DFT results

Intact adsorbed SiH3(NiPr2) on amorphous SiO2 with 4.1 OH per nm² (coverage 0.69 per nm²) was studied in r2SCAN on r2SCAN+rVV10 geometries (remark: one small patch, and a learned potential made the glass; the surface is metastable, as it has a lower form; at best metastable, as a reacted form is lower), where its adsorption-induced vacuum level shift ΔE_vac (relative to the surface without adsorbate) equals -0.58 eV.